First-principles data

K3ZnH5 (space group I4/mcm) by GGA-PBEsol -> static relative permittivity 8.4
rhombohedral CaHfO3 (calcium hafnate) (space group No. 148), (11-20) face, 8.3 Å film by HISS -> electron affinity 1.67 eV
tetragonal CaY2Pd(110) surface (space group No. 123), 7.5 Å film by GGA-PBEsol -> electronic DOS in a window of about ±0.2 eV centered on the Fermi energy 1.039 states/eV per atom
Sc3PdGa2 (space group P4/mmm) by GGA-PBEsol -> electronic DOS in a window of about ±0.4 eV centered on the Fermi energy 0.584 states/eV per atom, Voigt–Reuss–Hill shear modulus 42.17 GPa, Young's modulus (Voigt–Reuss–Hill average) 110.4 GPa, stiffness matrix element C11 128.0 GPa, stiffness matrix element C12 86.73 GPa, stiffness matrix element C13 79.69 GPa
tetragonal TaCoAl5 (space group No. 123), Cu substituting for Co, 1 in 4 by r²SCAN -> length of lattice vector a 4.056 angstrom, lattice constant c 6.503 angstrom, avg. dopant–NN distance (8 neighbors) 2.451 angstrom, per-atom volume change ΔV/V_0 0.926 %
rhombohedral Ba2BiTaO6, Mg substituting for Bi, 1 in 4 by r²SCAN -> length of lattice vector a 5.995 angstrom, lattice constant c 14.60 angstrom, avg. dopant–NN distance (6 neighbors) 2.219 angstrom, per-atom volume change ΔV/V_0 -3.979 %
monoclinic TiAlV2C4(010) surface (space group No. 12), 5.9 Å film by HSEsol -> work function 4.26 eV
hexagonal ScSH (space group No. 187) by r2SCAN+D3(BJ)-ATM -> computed smallest direct gap 1.217 eV
Na2MoWIn4F12 (space group I4/mmm) by DFT-LDA (remark: doubtful: it includes the strain energy of another functional's geometry) -> enthalpy of formation -2.29 eV atom⁻¹
tetragonal Sr2Si2S5O (space group No. 139) by HSE -> computed energy gap 0.00 eV
B2 CaCd (space group No. 221) by HSE -> electronic DOS in a window of about ±0.4 eV centered on the Fermi energy 0.577 states/eV per atom
orthorhombic Cu2O3 (copper(III) oxide) (space group No. 43), (010) face, 8.9 Å film by HLE16 -> electron affinity 8.41 eV